DFT results

chemisorbed oxygen on Pd(111) with +1.5% lattice strain was studied in BEEF-vdW (VASP), where its O adsorption energy at 1/4 ML equals -1.19 eV and its change in work function at 1/4 ML equals 0.63 eV.

Within r2SCAN (VASP, four layers), chemisorbed oxygen on Pt(111) with +1% lattice strain is found to have a O adsorption energy at 1/4 ML of -1.29 eV, a O adsorption energy from 1/4 to 1/2 ML of -0.779 eV and a change in work function at 1/4 ML of 0.12 eV.

oxygen on a monolayer of Cu on Rh on Ru(0001) was studied in PET-MAD (a learned potential), where its O adsorption energy at 1/4 ML equals -2.95 eV, its O adsorption energy from 1/4 to 1/2 ML equals -1.97 eV, its O adsorption energy from 1/2 to 1 ML equals -0.406 eV and its upright O vibration at 1/4 ML equals 384 cm⁻¹.

O/Pt/Ir/Pt(111) at -2% strain was studied in r2SCAN (VASP, four layers), where its O adsorption energy at 1/4 ML equals -0.91 eV, its O adsorption energy from 1/4 to 1/2 ML equals -0.354 eV, its change in work function at 1/4 ML equals 0.34 eV and its upright O vibration at 1/4 ML equals 475 cm⁻¹.

O/Re/Ir/Re(0001) at +5% strain was studied in PET-MAD (a learned potential), where its O adsorption energy at 1/4 ML equals -5.03 eV, its O adsorption energy from 1/4 to 1/2 ML equals -4.90 eV, its O adsorption energy from 1/2 to 1 ML equals -4.08 eV and its upright O vibration at 1/4 ML equals 489 cm⁻¹.

Within PET-MAD (a learned potential), the Mo/Ag/Ir(111) surface (one Mo layer) with adsorbed oxygen is found to have a O adsorption energy at 1/4 ML of -5.38 eV, a O adsorption energy from 1/4 to 1/2 ML of -5.07 eV, a O adsorption energy from 1/2 to 1 ML of -4.74 eV and a upright O vibration at 1/4 ML of 504 cm⁻¹.

Within r2SCAN (VASP, free layers: 2, k points: 12, layers: 4), chemisorbed oxygen on V(110) with -4.95% lattice strain is found to have a O adsorption energy at 1/4 ML of -5.16 eV, a O adsorption energy from 1/4 to 1/2 ML of -4.24 eV and a O adsorption energy from 1/2 to 1 ML of -3.07 eV.

chemisorbed oxygen on Re(0001) with -1% lattice strain was studied in the mean of r2SCAN and BEEF-vdW, where its O adsorption energy at 1/4 ML equals -3.49 eV, its O adsorption energy from 1/4 to 1/2 ML equals -3.36 eV, its change in work function at 1/4 ML equals 0.16 eV, its upright O vibration at 1/4 ML equals 556 cm⁻¹ and its energy of swapping the top two layers under oxygen equals 0.00 eV/atom.

O* on the Ir(111)-supported Rh monolayer with +8% applied strain was studied in PET-MAD (a learned potential), where its O adsorption energy at 1/4 ML equals -3.50 eV, its O adsorption energy from 1/4 to 1/2 ML equals -2.89 eV, its O adsorption energy from 1/2 to 1 ML equals -2.36 eV and its upright O vibration at 1/4 ML equals 372 cm⁻¹.

oxygen adsorbed on Mo(110) was studied in r2SCAN (VASP), where its O adsorption energy at 1/4 ML equals -4.31 eV, its O adsorption energy from 1/4 to 1/2 ML equals -4.13 eV, its O adsorption energy from 1/2 to 1 ML equals -3.51 eV and its change in work function at 1/4 ML equals 0.095 eV.

Within PET-MAD (a learned potential), oxygen on Ta(110) is found to have a O adsorption energy at 1/4 ML of -6.37 eV, a O adsorption energy from 1/4 to 1/2 ML of -5.85 eV, a O adsorption energy from 1/2 to 1 ML of -4.99 eV and a upright O vibration at 1/4 ML of 521 cm⁻¹.

Within PET-MAD (a learned potential), oxygen on Hf(0001) at +1% strain is found to have a O adsorption energy at 1/4 ML of -7.44 eV, a O adsorption energy from 1/4 to 1/2 ML of -7.03 eV, a O adsorption energy from 1/2 to 1 ML of -6.54 eV and a upright O vibration at 1/4 ML of 465 cm⁻¹.

chemisorbed oxygen on Fe(110) with -3% lattice strain was studied in r2SCAN (our DFT code), where its O adsorption energy at 1/4 ML equals -3.67 eV, its O adsorption energy from 1/4 to 1/2 ML equals -2.18 eV, its O adsorption energy from 1/2 to 1 ML equals -1.34 eV and its change in work function at 1/4 ML equals 0.12 eV.

Within the mean of r2SCAN and BEEF-vdW, chemisorbed oxygen on Co(0001) with -3% lattice strain is found to have a O adsorption energy at 1/4 ML of -2.43 eV, a O adsorption energy from 1/4 to 1/2 ML of -1.42 eV, a O adsorption energy from 1/2 to 1 ML of -0.44 eV, a upright O vibration at 1/4 ML of 523 cm⁻¹ and an energy of swapping the top two layers under oxygen of 0.00 eV/atom.

Within PET-MAD (a learned potential), oxygen on a monolayer of Tc on Ir(111) is found to have a O adsorption energy at 1/4 ML of -4.44 eV, a O adsorption energy from 1/4 to 1/2 ML of -4.26 eV, a O adsorption energy from 1/2 to 1 ML of -3.97 eV and a upright O vibration at 1/4 ML of 508 cm⁻¹.

O/W(1 ML)/Os/Pd(111) (ε = -1%) was studied in PET-MAD (a learned potential), where its O adsorption energy at 1/4 ML equals -5.23 eV, its O adsorption energy from 1/4 to 1/2 ML equals -5.29 eV, its O adsorption energy from 1/2 to 1 ML equals -4.91 eV and its upright O vibration at 1/4 ML equals 553 cm⁻¹.

oxygen on a monolayer of W on Ta(110) at +2% strain was studied in PET-MAD (a learned potential), where its O adsorption energy at 1/4 ML equals -5.44 eV, its O adsorption energy from 1/4 to 1/2 ML equals -5.15 eV, its O adsorption energy from 1/2 to 1 ML equals -4.36 eV and its upright O vibration at 1/4 ML equals 441 cm⁻¹.

Within BEEF-vdW (Quantum ESPRESSO), chemisorbed oxygen on Rh(111) with -2% lattice strain is found to have a O adsorption energy at 1/4 ML of -1.70 eV, a O adsorption energy from 1/4 to 1/2 ML of -1.12 eV, a O adsorption energy from 1/2 to 1 ML of -0.103 eV, a change in work function at 1/4 ML of 0.73 eV and a upright O vibration at 1/4 ML of 482 cm⁻¹.

oxygen on Os(0001) at -1% strain was studied in HSE06 (VASP), where its O adsorption energy at 1/4 ML equals -2.27 eV and its change in work function at 1/4 ML equals 0.04 eV.

chemisorbed oxygen on W(110) with +2% lattice strain was studied in PET-MAD (a learned potential), where its O adsorption energy at 1/4 ML equals -4.88 eV, its O adsorption energy from 1/4 to 1/2 ML equals -5.02 eV, its O adsorption energy from 1/2 to 1 ML equals -4.42 eV and its upright O vibration at 1/4 ML equals 486 cm⁻¹.

chemisorbed oxygen on Cu(111) with +8% lattice strain was studied in BEEF-vdW (VASP), where its O adsorption energy at 1/4 ML equals -1.57 eV, its O adsorption energy from 1/4 to 1/2 ML equals -0.642 eV, its O adsorption energy from 1/2 to 1 ML equals 0.686 eV, its change in work function at 1/4 ML equals 0.77 eV and its upright O vibration at 1/4 ML equals 362 cm⁻¹.

O* on the Re(0001)-supported Ti monolayer with +2% applied strain was studied in HSE06 (VASP, free layers: 2, layers: 4), where its O adsorption energy at 1/4 ML equals -6.79 eV.

O/Ni/Cu/Ni(111) at +3.5% strain was studied in PET-MAD (a learned potential), where its O adsorption energy at 1/4 ML equals -3.93 eV, its O adsorption energy from 1/4 to 1/2 ML equals -2.96 eV, its O adsorption energy from 1/2 to 1 ML equals -1.28 eV and its upright O vibration at 1/4 ML equals 511 cm⁻¹.

Within BEEF-vdW (Quantum ESPRESSO, free layers: 2, layers: 4), oxygen on a monolayer of Pt on Os on Re(0001) at +2.2% strain is found to have a O adsorption energy at 1/4 ML of -0.827 eV, a O adsorption energy from 1/4 to 1/2 ML of -0.336 eV, a O adsorption energy from 1/2 to 1 ML of 0.554 eV and a upright O vibration at 1/4 ML of 421 cm⁻¹.

Within r2SCAN (our DFT code, four layers), oxygen adsorbed on Pt(111) with a subsurface Cu layer is found to have a O adsorption energy at 1/4 ML of -0.944 eV, a O adsorption energy from 1/4 to 1/2 ML of -0.369 eV, a change in work function at 1/4 ML of -0.10 eV and a upright O vibration at 1/4 ML of 466 cm⁻¹.

Within PET-MAD (a learned potential), oxygen on a monolayer of Al on V(110) at +2% strain is found to have a O adsorption energy at 1/4 ML of -4.99 eV, a O adsorption energy from 1/4 to 1/2 ML of -5.13 eV, a O adsorption energy from 1/2 to 1 ML of -5.85 eV and a upright O vibration at 1/4 ML of 392 cm⁻¹.

Within PET-MAD (a learned potential), oxygen on a monolayer of Pt on Ir on Au(111) at -4.8% strain is found to have a O adsorption energy at 1/4 ML of -2.27 eV, a O adsorption energy from 1/4 to 1/2 ML of -1.66 eV, a O adsorption energy from 1/2 to 1 ML of -0.642 eV and a upright O vibration at 1/4 ML of 471 cm⁻¹.

Within r2SCAN (our DFT code, four layers), oxygen on Ir(111) at +2.5% strain is found to have a O adsorption energy at 1/4 ML of -2.02 eV, a O adsorption energy from 1/4 to 1/2 ML of -1.56 eV and a O adsorption energy from 1/2 to 1 ML of -0.939 eV.

Within RPA (VASP, free layers: 2, layers: 4), oxygen on Ni(111) at +4% strain is found to have a O adsorption energy at 1/4 ML of -2.19 eV and a O adsorption energy from 1/4 to 1/2 ML of -1.52 eV.

chemisorbed oxygen on Ag(111) with +1% lattice strain was studied in r2SCAN (our DFT code), where its O adsorption energy at 1/4 ML equals -0.478 eV, its O adsorption energy from 1/4 to 1/2 ML equals 0.499 eV, its O adsorption energy from 1/2 to 1 ML equals 1.51 eV, its change in work function at 1/4 ML equals 1.17 eV and its upright O vibration at 1/4 ML equals 373 cm⁻¹.

O/Co/Zn/Co(0001) at +2% strain was studied in PET-MAD (a learned potential), where its O adsorption energy at 1/4 ML equals -4.68 eV, its O adsorption energy from 1/4 to 1/2 ML equals -3.67 eV, its O adsorption energy from 1/2 to 1 ML equals -2.49 eV and its upright O vibration at 1/4 ML equals 574 cm⁻¹.

Within PET-MAD (a learned potential), O* on the Pd(111)-supported Tc monolayer with -4% applied strain is found to have a O adsorption energy at 1/4 ML of -4.39 eV, a O adsorption energy from 1/4 to 1/2 ML of -4.16 eV, a O adsorption energy from 1/2 to 1 ML of -3.68 eV and a upright O vibration at 1/4 ML of 513 cm⁻¹.